Simulation summary

At the WC level, dizirconium silicide (I4/mcm, no. 140) shows a density of states within about 0.4 eV of the Fermi level of 0.614 states/eV per atom.